First-principles data

slab model of the orthorhombic Pca21 ZrO$_{2}$ (011) surface (free-standing, 8 cation layers), polar axis c, with 1 × (NH2⁻ added on the positive face and H⁺ added on the negative face) per 38 Å² cell by one-shot HSE06 on r2SCAN+rVV10 orbitals and geometries (remark: not checked against measurements) => surface energy σ (mean of both faces, relative to the crystal and free NH3 at 0 K) 1.19 J/m^2, relative energy ΔE taking the bulk m-phase (P21/c) and isolated NH$_{3}$ at 0 K as zero 414.2 meV per cation, bulk energy of the parent phase with respect to monoclinic P21/c bulk 62.4 meV per cation
free-standing slab model of the anatase (I41/amd) TiO$_{2}$ (112) surface containing 6 cation layers, with 1 HCl taken up on each face per 29 Å² cell by one-shot HSE06 on r2SCAN+rVV10 orbitals and geometries (remark: not checked against measurements) => surface energy σ (mean of both faces, relative to the crystal and free HCl at 0 K) 0.32 J/m^2, integral adsorption energy per HCl, starting from the uncovered film (negative for exothermic uptake) -0.989 eV
m-HfO$_{2}$ ($\bar{1}$11) slab in vacuum (P21/c, 5 cation layers), with 1 × (3 O replaced by 2 N) on each face per 44 Å² cell by PBEsol on r2SCAN+rVV10 geometries (remark: not checked against measurements) => surface energy σ (mean of both faces, relative to the crystal and free NH3 and H2O at 0 K) 3.03 J/m^2, excess energy over the bulk monoclinic (P21/c) polymorph and free NH$_{3}$ and H$_{2}$O molecules at 0 K 824.6 meV per cation, energy of the substituted film plus released H$_{2}$O minus that of the bare film plus consumed NH$_{3}$, per 3 O replaced by 2 N 5.042 eV, unsigned vacuum potential jump ΔV$_{vac}$ between opposite faces 0.00 eV
a free-standing (111) film of 5 cation layers cut from polar orthorhombic (Pca21) Hf0.5Zr0.5O2, polar axis c, Hf and Zr in alternate planes, 1×2 cell, with 1 × (O²⁻ added on the positive face and O²⁻ taken off on the negative face) per 91 Å² cell by one-shot HSE06 on r2SCAN+rVV10 orbitals and geometries (remark: not checked against measurements) => surface energy σ (mean of both faces) 1.24 J/m^2, energy difference E − E$_{m}$ (m: bulk monoclinic P21/c phase) 417.5 meV per cation, bulk energy of the parent phase with respect to monoclinic P21/c bulk 66.1 meV per cation, E(film with charges on its faces) − E(bare film), per charge pair -0.624 eV, ΔIP vs. bare film (bulk VBM reference, mean of both surfaces) -0.11 eV